With AM05, we obtain for alpha-sodium hydroxide a Voigt–Reuss–Hill shear modulus of 16.25 GPa, a Young's modulus (Voigt–Reuss–Hill average) of 39.33 GPa, a ΔE (vs. P21/m phase) of 0.01 meV atom⁻¹, a Poisson's ratio (Hill) of 0.210 and an isotropic aggregate V_P of 4.664 km/s.
With MACE-MPA-0 (machine-learned potential), we obtain for Li₂ScAsS₄ in No. 12 a Voigt–Reuss–Hill shear modulus of 35.39 GPa, a Young's modulus (Voigt–Reuss–Hill average) of 88.27 GPa, a Poisson's ratio (Hill) of 0.247, an isotropic aggregate V_P of 5.927 km/s, a polycrystalline transverse sound velocity of 3.435 km/s and a Debye characteristic temperature from elastic data of 432.1 K.
Calculations on CaCuO2 in P4/mmm with CHGNet 0.3.0 (machine-learned potential) yield a Voigt–Reuss–Hill shear modulus of 45.97 GPa, a Young's modulus (Voigt–Reuss–Hill average) of 120.0 GPa, an elastic tensor component C11 of 246.6 GPa, an elastic tensor component C12 of 124.8 GPa, an elastic tensor component C13 of 34.66 GPa and an elastic tensor component C33 of 131.3 GPa.
With MACE-MPA-0 (machine-learned potential), we obtain for Ti₄VN₅ in No. 166 a Voigt–Reuss–Hill shear modulus of 143.2 GPa, a Young's modulus (Voigt–Reuss–Hill average) of 358.4 GPa, an elastic tensor component C11 of 420.6 GPa, an elastic tensor component C12 of 134.1 GPa, an elastic tensor component C13 of 166.3 GPa and an elastic tensor component C33 of 386.6 GPa.
With MACE-MPA-0 (machine-learned potential), we obtain for YAg₂ in No. 191 a Voigt–Reuss–Hill shear modulus of 17.36 GPa, a Young's modulus (Voigt–Reuss–Hill average) of 47.20 GPa, an elastic tensor component C11 of 104.8 GPa, an elastic tensor component C12 of 72.55 GPa, an elastic tensor component C13 of 39.08 GPa and an elastic tensor component C33 of 52.17 GPa.
With DFT-LDA, we obtain for PbCdSeTe in No. 160 a Voigt–Reuss–Hill shear modulus of 24.61 GPa, a Young's modulus (Voigt–Reuss–Hill average) of 64.88 GPa, an elastic tensor component C11 of 92.41 GPa, an elastic tensor component C12 of 42.25 GPa, an elastic tensor component C13 of 46.60 GPa and an elastic tensor component C33 of 79.89 GPa.
Calculations on ordered Mg₀.₇₅Hg₀.₂₅O in No. 10 with DFT (PBE) yield a Voigt–Reuss–Hill shear modulus of 56.77 GPa, a Young's modulus (Voigt–Reuss–Hill average) of 149.3 GPa, a Poisson's ratio (Hill) of 0.315, an isotropic aggregate V_P of 5.788 km/s and a polycrystalline transverse sound velocity of 3.006 km/s.
With PET-OMAD-S (machine-learned potential), we obtain for Ca₄Li₂PbBi in No. 166 a Voigt–Reuss–Hill shear modulus of 18.07 GPa, a Young's modulus (Voigt–Reuss–Hill average) of 44.74 GPa, an elastic tensor component C11 of 57.58 GPa, an elastic tensor component C12 of 16.05 GPa, an elastic tensor component C13 of 11.22 GPa and an elastic tensor component C33 of 64.05 GPa.
With PET-OMat-S (machine-learned potential), we obtain for CoPt4Ni3Si8 in Pm a Voigt–Reuss–Hill shear modulus of 70.28 GPa, a Young's modulus (Voigt–Reuss–Hill average) of 185.4 GPa, a Poisson's ratio (Hill) of 0.319, an isotropic aggregate V_P of 5.298 km/s, a polycrystalline transverse sound velocity of 2.732 km/s and a Debye characteristic temperature from elastic data of 380.9 K.
With MACE-MPA-0 (machine-learned potential), we obtain for FeVSi₂ in No. 4 a Voigt–Reuss–Hill shear modulus of 79.13 GPa and a Young's modulus (Voigt–Reuss–Hill average) of 203.7 GPa.
Calculations on cinnabar-type cadmium telluride (keeping the HgTe lattice) with r2SCAN meta-GGA yield a Voigt–Reuss–Hill shear modulus of 17.33 GPa, a Young's modulus (Voigt–Reuss–Hill average) of 45.01 GPa, an elastic tensor component C11 of 56.99 GPa, an elastic tensor component C12 of 21.98 GPa, an elastic tensor component C13 of 28.93 GPa and an elastic tensor component C33 of 63.58 GPa. As measured, unstrained CdTe (F-43m) has a shear modulus of 14.2 GPa. As measured, unstrained CdTe (cubic, F-43m) has a Young's modulus of 36.52 GPa.
With PET-MAD-S 1.6 (machine-learned potential), we obtain for La₂BiF₂Cl in No. 99 (remark: doubtful: the cell is unstable against strain in DFT) a Voigt–Reuss–Hill shear modulus of 15.14 GPa, a Young's modulus (Voigt–Reuss–Hill average) of 42.38 GPa, an elastic tensor component C11 of 107.5 GPa, an elastic tensor component C12 of 43.75 GPa, an elastic tensor component C13 of 62.42 GPa and an elastic tensor component C33 of 83.96 GPa.
With MACE-MPA-0+D3(BJ) (machine-learned potential), we obtain for BiSbSe₃ in No. 160 a Voigt–Reuss–Hill shear modulus of 16.29 GPa, a Young's modulus (Voigt–Reuss–Hill average) of 42.43 GPa, an elastic tensor component C11 of 70.59 GPa, an elastic tensor component C12 of 27.46 GPa, an elastic tensor component C13 of 25.47 GPa and an elastic tensor component C33 of 39.03 GPa.
Calculations on Ge5SnN8 in I-4 with DFT (PBEsol) yield a Voigt–Reuss–Hill shear modulus of 84.13 GPa, a Young's modulus (Voigt–Reuss–Hill average) of 216.4 GPa, an elastic tensor component C11 of 236.4 GPa, an elastic tensor component C12 of 141.6 GPa and an elastic tensor component C13 of 137.9 GPa.
With PET-OMAD-S (machine-learned potential), we obtain for TaNbRu6 in P4/mmm a Voigt–Reuss–Hill shear modulus of 121.7 GPa, a Young's modulus (Voigt–Reuss–Hill average) of 318.8 GPa, an elastic tensor component C11 of 386.5 GPa, an elastic tensor component C12 of 226.1 GPa, an elastic tensor component C13 of 226.5 GPa and an elastic tensor component C33 of 384.6 GPa.
Calculations on Nb₅CN₄ in No. 166 with PET-OMAD-S (machine-learned potential) yield a Voigt–Reuss–Hill shear modulus of 140.1 GPa, a Young's modulus (Voigt–Reuss–Hill average) of 362.8 GPa, an elastic tensor component C11 of 469.9 GPa, an elastic tensor component C12 of 184.1 GPa, an elastic tensor component C13 of 231.7 GPa and an elastic tensor component C33 of 420.1 GPa.
Calculations on RuNi₃Si₈ in No. 65 with PET-OMat-S (machine-learned potential) yield a Voigt–Reuss–Hill shear modulus of 38.83 GPa and a Young's modulus (Voigt–Reuss–Hill average) of 107.7 GPa.
Calculations on ordered Si₀.₅Ge₀.₅ in No. 8 with DFT (PBEsol) yield a Voigt–Reuss–Hill shear modulus of 55.73 GPa, a Young's modulus (Voigt–Reuss–Hill average) of 136.2 GPa, a Poisson's ratio (Hill) of 0.222, an empirically estimated Vickers hardness of 8.415 GPa and an isotropic aggregate V_P of 6.327 km/s.
Calculations on Sn₃P₄ in No. 176 with PET-OMat-S (machine-learned potential) yield a Voigt–Reuss–Hill shear modulus of 14.04 GPa, a Young's modulus (Voigt–Reuss–Hill average) of 37.27 GPa, an elastic tensor component C11 of 54.28 GPa, an elastic tensor component C12 of 33.04 GPa, an elastic tensor component C13 of 21.67 GPa and an elastic tensor component C33 of 62.29 GPa.
Calculations on ordered In₀.₂₅Ga₀.₇₅P in No. 156 with PET-OMat-S (machine-learned potential) yield a Voigt–Reuss–Hill shear modulus of 41.53 GPa, a Young's modulus (Voigt–Reuss–Hill average) of 103.8 GPa, an elastic tensor component C11 of 125.7 GPa, an elastic tensor component C12 of 44.98 GPa, an elastic tensor component C13 of 31.22 GPa and an elastic tensor component C33 of 157.1 GPa.
Calculations on Mn₃Fe₅ in No. 35 with MEAM (force field) yield a Voigt–Reuss–Hill shear modulus of 69.36 GPa and a Young's modulus (Voigt–Reuss–Hill average) of 181.8 GPa.
Calculations on germanium-III with MACE-MPA-0 (machine-learned potential) yield a Voigt–Reuss–Hill shear modulus of 36.53 GPa, a Young's modulus (Voigt–Reuss–Hill average) of 92.11 GPa, a ΔE (vs. P63/mmc phase) of 152.0 meV atom⁻¹, a Poisson's ratio (Hill) of 0.261, an empirically estimated Vickers hardness of 5.517 GPa and an isotropic aggregate V_P of 4.532 km/s. When Ge (Fd-3m) is measured, the shear modulus is 53 GPa, the Young's modulus is 131.6 GPa (isotropic aggregate from single-crystal elastic data), the Poisson's ratio is 0.28, the microindentation hardness is 800 kgf/mm² (single crystal) and the longitudinal speed of sound is 5400 m/s (low frequency).
With GFN1-xTB (tight binding), we obtain for ordered In₀.₂₅Ga₀.₇₅N in No. 221 a Voigt–Reuss–Hill shear modulus of 66.31 GPa, a Young's modulus (Voigt–Reuss–Hill average) of 167.0 GPa, an elastic tensor component C11 of 232.2 GPa, an elastic tensor component C12 of 57.37 GPa, an elastic tensor component C44 of 55.05 GPa and a Poisson's ratio (Hill) of 0.259.
Calculations on HfWCAl in R3m with MACE-MPA-0 (machine-learned potential) yield a Voigt–Reuss–Hill shear modulus of 76.27 GPa, a Young's modulus (Voigt–Reuss–Hill average) of 201.1 GPa, an elastic tensor component C11 of 298.9 GPa, an elastic tensor component C12 of 114.2 GPa, an elastic tensor component C13 of 126.3 GPa and an elastic tensor component C33 of 329.8 GPa.